Simulation summary

compound, case, theory, remark, result
SiGe (F-43m) with Cd on 3.12% of the Ge sites (7.3×10²⁰ cm⁻³), "ordered alloy, periodic array of neutral dopants, at the undoped r2SCAN lattice, no spin-orbit coupling", HSE06 on r2SCAN geometries, not checked against measurements; its carriers are neither clearly free nor bound; the valence band edge is ill-defined, shift on doping of the lowest level into which the valence band edge splits (minority spin) -0.458 eV; spectral weight of the lowest level into which the valence band edge splits (minority spin) 39 %; shift on doping of the second-lowest level into which the valence band edge splits (minority spin) 0.578 eV; spectral weight of the second-lowest level into which the valence band edge splits (minority spin) 59 %
cubic SrTiO3 (Pm-3m) doped with Sb on 6.25% of the Ti sites (1.0×10²¹ cm⁻³), "periodically repeated neutral dopants, lattice constants fixed at the undoped r2SCAN values, no SOC", LAK on r2SCAN geometries, not checked against measurements; forms that distort the whole host were lower, shift on doping of the lowest level into which the valence band edge splits -0.191 eV; spectral weight of the lowest level into which the valence band edge splits 17 %; shift on doping of the second-lowest level into which the valence band edge splits -0.053 eV; spectral weight of the second-lowest level into which the valence band edge splits 82 %
InP (F-43m) at 6.25% Sn occupancy of the P site (1.2×10²¹ Sn atoms per cm³), "periodically arranged neutral impurities, cell dimensions from r2SCAN+rVV10 for the undoped crystal, no spin-orbit interaction", r2SCAN, not checked against measurements; its carriers are neither clearly free nor bound; the valence band edge is ill-defined, shift on doping of the lowest level into which the valence band edge splits -0.496 eV; spectral weight of the lowest level into which the valence band edge splits 28 %; shift on doping of the second-lowest level into which the valence band edge splits 0.422 eV; spectral weight of the second-lowest level into which the valence band edge splits 69 %
"Se-doped SnO2 (P42/mnm, 3.12% of O sites substituted, 1.7×10²¹ cm⁻³)", "neutral-dopant supercell, cell held at the pristine r2SCAN lattice, mirror-only site symmetry, spin-orbit coupling omitted", TASK on r2SCAN geometries, "not checked against measurements; another form is close in energy, and other methods may prefer it", shift on doping of the lowest level into which the valence band edge splits -0.140 eV; spectral weight of the lowest level into which the valence band edge splits 78 %; shift on doping of the second-lowest level into which the valence band edge splits 0.694 eV; spectral weight of the second-lowest level into which the valence band edge splits 8 %
heavily doped AlP (F-43m) with 3.12% substitution of Al by Zn ([Zn] = 7.6×10²⁰ cm⁻³), "periodically repeated neutral dopants, lattice constants fixed at the undoped r2SCAN values, no SOC", r2SCAN, not checked against measurements, shift on doping of the lowest level into which the valence band edge splits -0.451 eV; spectral weight of the lowest level into which the valence band edge splits 9 %; shift on doping of the second-lowest level into which the valence band edge splits 0.124 eV; spectral weight of the second-lowest level into which the valence band edge splits 90 %
"Zn2SnO4 (P4122) with Sb replacing 12.5% of the Sn atoms, i.e. 1.5×10²¹ Sb atoms per cm³", "periodically repeated neutral dopants, lattice constants fixed at the undoped r2SCAN values, no SOC", TASK on r2SCAN geometries, not checked against measurements, shift on doping of the lowest level into which the valence band edge splits -0.171 eV; spectral weight of the lowest level into which the valence band edge splits 18 %; shift on doping of the second-lowest level into which the valence band edge splits -0.027 eV; spectral weight of the second-lowest level into which the valence band edge splits 79 %
"In2O3:Se (Ia-3, 6.25% of In sites, [Se] = 1.9×10²¹ cm⁻³)", "ordered neutral dopants, site CN = 6 (O neighbors), undoped-host lattice (r2SCAN), site sym. 1, w/o SOC", LAK on r2SCAN geometries, "not checked against measurements; another form is close in energy, and other methods may prefer it", shift on doping of the lowest level into which the valence band edge splits -0.222 eV; spectral weight of the lowest level into which the valence band edge splits 12 %; shift on doping of the second-lowest level into which the valence band edge splits 0.016 eV; spectral weight of the second-lowest level into which the valence band edge splits 46 %
3C polytype of SiC (F-43m) with vanadium substituting for 3.12% of the carbon at a dopant density of 1.5×10²¹ cm⁻³, "neutral dopants in a periodic supercell, lattice constants fixed at the undoped r2SCAN values, 3m site symmetry, without SOC", LAK on r2SCAN geometries, not checked against measurements; the valence band edge is ill-defined, shift on doping of the lowest level into which the valence band edge splits (majority spin) -0.300 eV; spectral weight of the lowest level into which the valence band edge splits (majority spin) 67 %; shift on doping of the second-lowest level into which the valence band edge splits (majority spin) 0.596 eV; spectral weight of the second-lowest level into which the valence band edge splits (majority spin) 20 %
Zn2SnO4 (P4122) with In on 12.5% of the Zn sites (3.1×10²¹ cm⁻³), "periodic array of neutral dopants, site beside 4 O, at the undoped r2SCAN lattice, site symmetry 2, no spin-orbit coupling", r2SCAN, "not checked against measurements; another form is close in energy, and other methods may prefer it", shift on doping of the lowest level into which the valence band edge splits -0.230 eV; spectral weight of the lowest level into which the valence band edge splits 36 %; shift on doping of the second-lowest level into which the valence band edge splits -0.003 eV; spectral weight of the second-lowest level into which the valence band edge splits 57 %
2H-MoTe2 (P63/mmc) with Ru on 4.17% of the Mo sites (5.4×10²⁰ cm⁻³), "bulk layered crystal, periodic array of neutral dopants, at the undoped r2SCAN+rVV10 lattice, site symmetry mm2, no spin-orbit coupling", LAK on r2SCAN+rVV10 geometries, "not checked against measurements; another form is close in energy, and other methods may prefer it", shift on doping of the lowest level into which the valence band edge splits -0.061 eV; spectral weight of the lowest level into which the valence band edge splits 82 %; shift on doping of the second-lowest level into which the valence band edge splits 0.220 eV; spectral weight of the second-lowest level into which the valence band edge splits 9 %
"Zn2SnO4 (P4122) with H replacing 3.12% of the O atoms, i.e. 1.5×10²¹ H atoms per cm³", "dopants neutral and periodically repeated, neighbours 3 Zn and 1 Sn, cell held at the undoped r2SCAN lattice, Wyckoff site symmetry 1, SOC off", r2SCAN, not checked against measurements, shift on doping of the lowest level into which the valence band edge splits -0.062 eV; spectral weight of the lowest level into which the valence band edge splits 23 %; shift on doping of the second-lowest level into which the valence band edge splits 0.012 eV; spectral weight of the second-lowest level into which the valence band edge splits 53 %
P63mc 4H-SiC with 2.78% Be occupancy of the C sublattice (1.3×10²¹ cm⁻³), "periodic supercell, dopant charge state q = 0, k site next to 4 Si, undoped r2SCAN cell parameters, site point group 3m, SOC not included", TASK on r2SCAN geometries, "not checked against measurements; another form is close in energy, and other methods may prefer it; the valence band edge is ill-defined", shift on doping of the lowest level into which the valence band edge splits (majority spin) -0.182 eV; spectral weight of the lowest level into which the valence band edge splits (majority spin) 68 %; shift on doping of the second-lowest level into which the valence band edge splits (majority spin) 0.914 eV; spectral weight of the second-lowest level into which the valence band edge splits (majority spin) 27 %
diamond (Fd-3m) with Bi on 1.56% of the C sites (2.8×10²¹ cm⁻³), "periodic array of neutral dopants, at the undoped r2SCAN lattice, no spin-orbit coupling", LAK on r2SCAN geometries, not checked against measurements; its carriers are neither clearly free nor bound, shift on doping of the lowest level into which the valence band edge splits -1.290 eV; spectral weight of the lowest level into which the valence band edge splits 21 %; shift on doping of the second-lowest level into which the valence band edge splits 0.359 eV; spectral weight of the second-lowest level into which the valence band edge splits 73 %
heavily doped AlP (F-43m) with 1.56% substitution of P by Si ([Si] = 3.8×10²⁰ cm⁻³), "neutral dopants in a periodic supercell, lattice constants fixed at the undoped r2SCAN values, -43m site symmetry, without SOC", r2SCAN, "not checked against measurements; another form is close in energy, and other methods may prefer it; its carriers are neither clearly free nor bound; the valence band edge is ill-defined", shift on doping of the lowest level into which the valence band edge splits (majority spin) -0.145 eV; spectral weight of the lowest level into which the valence band edge splits (majority spin) 43 %; shift on doping of the second-lowest level into which the valence band edge splits (majority spin) 0.177 eV; spectral weight of the second-lowest level into which the valence band edge splits (majority spin) 56 %
P-4m2 phase of Si3Ge with nitrogen substituted for 1.04% of its silicon atoms (3.8×10²⁰ dopants per cm³), "ordered alloy, periodic charge-neutral dopants, site bordering 4 Si, lattice of the undoped alloy from r2SCAN, site point group m, no spin-orbit coupling", LAK on r2SCAN geometries, "not checked against measurements; another form is close in energy, and other methods may prefer it", shift on doping of the lowest level into which the valence band edge splits (majority spin) -0.035 eV; spectral weight of the lowest level into which the valence band edge splits (majority spin) 57 %; shift on doping of the second-lowest level into which the valence band edge splits (majority spin) 0.046 eV; spectral weight of the second-lowest level into which the valence band edge splits (majority spin) 37 %
cubic BN (F-43m) with Si on 3.12% of the N sites (2.7×10²¹ cm⁻³), "periodic array of neutral dopants, at the undoped r2SCAN lattice, site symmetry 3m, no spin-orbit coupling", TASK on r2SCAN geometries, "not checked against measurements; another form is close in energy, and other methods may prefer it", shift on doping of the lowest level into which the valence band edge splits (majority spin) -0.490 eV; spectral weight of the lowest level into which the valence band edge splits (majority spin) 21 %; shift on doping of the second-lowest level into which the valence band edge splits (majority spin) -0.441 eV; spectral weight of the second-lowest level into which the valence band edge splits (majority spin) 48 %; shift on doping of the third-lowest level into which the valence band edge splits (majority spin) 1.552 eV; spectral weight of the third-lowest level into which the valence band edge splits (majority spin) 11 %
"2H-MoS2:Zr (P63/mmc, [Zr] = 3.7×10²⁰ cm⁻³, 2% of Mo sites)", "non-SOC calculation, bulk layered phase, ordered array of charge-neutral dopants, undoped lattice constants from r2SCAN+rVV10", TASK on r2SCAN+rVV10 geometries, "not checked against measurements; its carriers just fill a band of the ordered array, and might be free in a random alloy", shift on doping of the lowest level into which the valence band edge splits -0.427 eV; spectral weight of the lowest level into which the valence band edge splits 13 %; shift on doping of the second-lowest level into which the valence band edge splits 0.096 eV; spectral weight of the second-lowest level into which the valence band edge splits 85 %
SiGe (F-43m) at 6.25% O occupancy of the Si site (1.5×10²¹ O atoms per cm³), "ordered alloy, periodic array of neutral dopants, at the undoped r2SCAN lattice, site symmetry mm2, no spin-orbit coupling", LAK on r2SCAN geometries, "not checked against measurements; the host is distorted throughout the cell; another form is close in energy, and other methods may prefer it", shift on doping of the lowest level into which the valence band edge splits -0.305 eV; spectral weight of the lowest level into which the valence band edge splits 44 %; shift on doping of the second-lowest level into which the valence band edge splits 0.038 eV; spectral weight of the second-lowest level into which the valence band edge splits 28 %; shift on doping of the third-lowest level into which the valence band edge splits 0.908 eV; spectral weight of the third-lowest level into which the valence band edge splits 13 %
"2H-WSe2:Ru (P63/mmc, [Ru] = 6.7×10²⁰ cm⁻³, 4.17% of W sites)", "bulk van der Waals crystal, ordered neutral dopants, lattice fixed at undoped-host r2SCAN+rVV10 values, mm2 (C2v) site, without spin-orbit coupling", LAK on r2SCAN+rVV10 geometries, "not checked against measurements; another form is close in energy, and other methods may prefer it", shift on doping of the lowest level into which the valence band edge splits -0.112 eV; spectral weight of the lowest level into which the valence band edge splits 80 %; shift on doping of the second-lowest level into which the valence band edge splits 0.304 eV; spectral weight of the second-lowest level into which the valence band edge splits 14 %
BP (F-43m) with O on 3.12% of the P sites (1.3×10²¹ cm⁻³), "periodic array of neutral dopants, at the undoped r2SCAN lattice, site symmetry 3m, no spin-orbit coupling", r2SCAN, not checked against measurements, shift on doping of the lowest level into which the valence band edge splits (majority spin) -0.238 eV; spectral weight of the lowest level into which the valence band edge splits (majority spin) 18 %; shift on doping of the second-lowest level into which the valence band edge splits (majority spin) -0.127 eV; spectral weight of the second-lowest level into which the valence band edge splits (majority spin) 62 %; shift on doping of the third-lowest level into which the valence band edge splits (majority spin) 0.343 eV; spectral weight of the third-lowest level into which the valence band edge splits (majority spin) 13 %
Si3Ge (P-4m2) with In on 3.12% of the Ge sites (3.8×10²⁰ cm⁻³), "ordered alloy, periodic array of neutral dopants, at the undoped r2SCAN lattice, no spin-orbit coupling", r2SCAN, not checked against measurements, shift on doping of the lowest level into which the valence band edge splits -0.410 eV; spectral weight of the lowest level into which the valence band edge splits 15 %; shift on doping of the second-lowest level into which the valence band edge splits 0.125 eV; spectral weight of the second-lowest level into which the valence band edge splits 84 %
2H-MoSe2 (P63/mmc) with Ru on 4.17% of the Mo sites (6.7×10²⁰ cm⁻³), "bulk layered crystal, periodic array of neutral dopants, at the undoped r2SCAN+rVV10 lattice, site symmetry mm2, no spin-orbit coupling", r2SCAN on r2SCAN+rVV10 geometries, "not checked against measurements; another form is close in energy, and other methods may prefer it", shift on doping of the lowest level into which the valence band edge splits -0.080 eV; spectral weight of the lowest level into which the valence band edge splits 85 %; shift on doping of the second-lowest level into which the valence band edge splits 0.256 eV; spectral weight of the second-lowest level into which the valence band edge splits 11 %
heavily doped AlP (F-43m) with 1.56% substitution of P by Ge ([Ge] = 3.8×10²⁰ cm⁻³), "neutral dopants in a periodic supercell, lattice constants fixed at the undoped r2SCAN values, 3m site symmetry, without SOC", r2SCAN, "not checked against measurements; another form is close in energy, and other methods may prefer it; the valence band edge is ill-defined", shift on doping of the lowest level into which the valence band edge splits (majority spin) -0.180 eV; spectral weight of the lowest level into which the valence band edge splits (majority spin) 10 %; shift on doping of the second-lowest level into which the valence band edge splits (majority spin) -0.128 eV; spectral weight of the second-lowest level into which the valence band edge splits (majority spin) 35 %; shift on doping of the third-lowest level into which the valence band edge splits (majority spin) 0.131 eV; spectral weight of the third-lowest level into which the valence band edge splits (majority spin) 23 %